Computed values

When the reaction Co(tmeda)Cl2(g) + 8 SiH2Cl2(g) → CoSi2(s) + tmeda(g) + 6 SiHCl3(g) + 5 H2(g) (tmeda: tetramethylethylenediamine) is calculated with ωB97M(2) with measured sublimation enthalpies and rev-vdW-DF2's formation energy of the solid (remark: the same calculation in ωB97M-V missed its lab check), the ΔHr at 298 K is -2.03 eV.